Simulation summary

[rev-vdW-DF2//r2SCAN+rVV10] RuAl(110) at a terrace F density of 1.0 per nm², etch step *RuF + *F → RuF2(g) (the Ru is an adatom, and takes F from the terrace), 1.00 nm^2 surface supercell (remark: not checked against measurements; its electronic state is in doubt; r2SCAN+rVV10's magnetism here may be an artefact): ΔE‡ = 0.96 eV
[ωB97M-V//r2SCAN+rVV10] hydroxylated α-Al2O3(0001) surface (15.3 bridging OH nm⁻²), reaction O-H* + O-BCl2* → (O)2BCl* + HCl (later ligand exchange; following O-H* + BCl3 → O-BCl2* + HCl; the grafted B is bonded to one O of the surface), periodic surface cell, 1.37 nm² (remark: r2SCAN+rVV10 missed its lab check on barriers): forward barrier, highest climb from a minimum to a saddle point = 0.51 eV, Ea,rev (largest minimum-to-saddle rise) = 0.85 eV
[ωB97M-V//r2SCAN+rVV10] (0001) surface of GaN with an Cl : top-Ga ratio of 3 : 4, ligand transfer Cl* + Al(CH3)3 → CH3* + AlCl(CH3)2, which hands CH3 to a top Ga atom (originally bonded to 3 N and 2 Cl), 1.05 nm^2 surface supercell (remark: r2SCAN+rVV10 missed its lab check on barriers; the polar slab has an unscreened field; the saddle may be that of another motion): forward activation energy, relative to the initial state (IS) = 0.77 eV, transition-state energy relative to the separated reactants = 0.26 eV, reverse barrier from the adsorbed products = 1.43 eV, effective barrier including desorption, defined as the largest rise from any state to a later state = 0.77 eV
[rev-vdW-DF2 on r2SCAN+rVV10 geometries] amorphous SiOCN with 11% H (modelled as Si40O40N18C10H14), reaction Si-C + CH3OH → Si-OCH3 + H-C of one molecule with one Si-C bond, at the bond with the lowest transition state found (remark: barely checked against measurements; the glass is a bond-switching model; probably about 0.2 eV too low, to judge by coupled cluster on molecules): activation energy Ea from the lowest-energy pre-reaction state at the bond = 0.18 eV
[r2SCAN+rVV10] OH-terminated α-cristobalite SiO2(101) with 4.9 OH nm⁻² as single silanols, reaction O-SiHCl2* + OH → O-SiCl2* + H2O (hydrogen abstraction by a radical; following O-H* + SiHCl3 → O-SiHCl2* + HCl; the grafted Si is bonded to one O of the surface), slab area 1.63 nm² per cell (remark: not checked against measurements; a higher saddle may lie on the way; depends by tenths of an eV on whether the radical is hydrogen-bonded; depends on whether the radical takes a hydrogen bond; the saddle covers only a later part of the step): ΔE‡ from the start of the reaction path = 1.14 eV, transition-state energy relative to the separated reactants = -0.52 eV
[HSE06-D3(BJ)//r2SCAN+rVV10] otherwise clean (10-10)-oriented InN surface, reaction CH3* → CH2* + H* (decomposition of an adsorbed fragment; the group's H moves to a surface N atom that is three or more bonds from its site, and its C atom bonds to a surface In atom that is two bonds from its site) at two bonded surface atoms (In-CH3 and N-H), periodic surface cell, 1.61 nm² (remark: r2SCAN+rVV10 missed its lab check on barriers; its electronic state is in doubt; the path was followed in a higher electronic state): forward reaction barrier, Ea,fwd = 1.40 eV, reverse activation energy = 1.17 eV
[r2SCAN+rVV10] OH/H-terminated Ge(100)-(2×1), one of each per dimer, with all OH groups on the same side of the dimer row, reaction O-H* + MgCp2 → O-Mg(C5H5)* + CpH (first ligand exchange), periodic surface cell, 1.28 nm² (remark: this method missed its lab check on barriers; a higher saddle may lie on the way): surface reaction barrier from the adsorbed reactant, E_act = 0.41 eV, transition-state energy relative to the separated reactants = -0.62 eV, reverse barrier from the adsorbed products = 0.33 eV, energetic span of the reaction path, desorption included (largest rise from any state to a later one) = 0.43 eV
[HSE06-D3(BJ)//r2SCAN+rVV10] Si(100)-(2×1), with one I on each dimer atom, etch step (*Si)2(*SiI)SiI + Cl2(g) → (*Si)2SiICl + *SiICl (Cl2 breaking the Si-Si dimer bond), 1.18 nm² cell (remark: r2SCAN+rVV10 missed its lab check on barriers; a lower path may exist; includes the strain of a crowded layer; its electronic state is in doubt; the saddle may be that of another motion): E(TS) − E(adsorbed reactants) = 1.72 eV, transition-state energy relative to the separated reactants = 1.49 eV, reverse activation energy = 1.43 eV, overall energy barrier (largest rise from any state to a later one) = 1.72 eV
[rev-vdW-DF2//r2SCAN+rVV10] bare amorphous InGaZnO4, reaction WF6 → WF5* + F* (dissociative adsorption), 1.16 nm² cell (remark: r2SCAN+rVV10 missed its lab check on barriers; a lower path may exist; one patch of a glass that a learned potential made; other bonds change too): ΔE‡ from the start of the reaction path = 0.16 eV, transition-state energy relative to the separated reactants = -1.73 eV, reverse activation energy = 0.34 eV
[HSE06-D3(BJ)//r2SCAN+rVV10 with a ωB97M-V cluster correction] β-Si3N4(0001) with 6.0 Si-H and 6.0 NH per 100 Å², etch step (*N)2(*NH)SiH + HF(g) + NH3(g) → (*N)2(*NH)SiF + H2(g) + NH3(g) (HF replacing H, with NH3 as the proton's relay), supercell cross-section 1.50 nm² (remark: r2SCAN+rVV10 missed its lab check on barriers; a higher saddle may lie on the way; the saddle covers only part of the step): E(TS) − E(adsorbed reactants) = 1.54 eV, transition-state energy relative to the separated reactants = 0.50 eV, reverse barrier from the adsorbed products = 2.39 eV
[HSE06-D3(BJ)//r2SCAN+rVV10] clean InAs(110), reaction GeH4(g) → GeH3* + H* (dissociative adsorption; GeH3 goes to the In atom and H to the As atom) at two bonded surface atoms (bare In and bare As), 1.57 nm² cell (remark: r2SCAN+rVV10 missed its lab check on barriers): surface reaction barrier from the adsorbed reactant, E_act = 1.30 eV, transition-state energy relative to the separated reactants = 0.86 eV, reverse activation energy = 1.17 eV, overall energy barrier (largest rise from any state to a later one) = 1.30 eV
[rev-vdW-DF2//r2SCAN+rVV10] α-AlF3(01-12) at its fivefold site, ligand transfer F* + Si(CH3)3(NMe2) → NMe2* + SiF(CH3)3, which hands NMe2 to a top Al atom (originally bonded to 5 F), 1.92 nm² cell (remark: r2SCAN+rVV10 missed its lab check on barriers): forward activation barrier starting from the adsorbed reactant = 1.37 eV, transition-state energy relative to the separated reactants = 0.17 eV, reverse barrier from the adsorbed products = 0.52 eV
[r2SCAN+rVV10] clean AlN(11-20), reaction Ga(C2H5)3(g) → Ga(C2H5)2* + C2H5* (dissociative adsorption; Ga(C2H5)2 goes to the N atom and C2H5 to the Al atom) at two bonded surface atoms (bare Al and bare N), 1.07 nm² cell (remark: this method missed its lab check on barriers; a lower path may exist): E(TS) − E(adsorbed reactants) = 0.50 eV, transition-state energy relative to the separated reactants = -2.28 eV, reverse activation energy = 0.06 eV
[r2SCAN+rVV10] otherwise H-covered diamond(001)-2×1, reaction H(g) + CH3* → CH4(g) (abstraction by a radical) at a surface C atom, C-H at a neighbouring site, 1.01 nm² periodic surface cell (remark: this method missed its lab check on barriers): surface reaction barrier from the adsorbed reactant, E_act = 1.13 eV, transition-state energy relative to the separated reactants = 1.10 eV, reverse barrier from the adsorbed products = 2.13 eV, energetic span of the reaction path, desorption included (largest rise from any state to a later one) = 1.13 eV
[r2SCAN+rVV10] bare W(110), reaction WF4* → WF3* + F* (further dissociation; following WF6 → WF5* + F* and then WF5* → WF4* + F*; the grafted W is bonded to four W of the surface), 1.13 nm² cell (remark: not checked against measurements): forward reaction barrier, Ea,fwd = 0.70 eV, reverse activation energy = 0.90 eV
[rev-vdW-DF2//r2SCAN+rVV10] clean (111) surface of Al, reaction C5H5* + H* → CpH (ligand's removal by adsorbed hydrogen; following CpH → C5H5* + H*), periodic surface cell, 1.10 nm² (remark: not checked against measurements): forward reaction barrier, Ea,fwd = 0.65 eV, reverse barrier from the adsorbed products = 0.97 eV, energetic span of the reaction path, desorption included (largest rise from any state to a later one) = 0.76 eV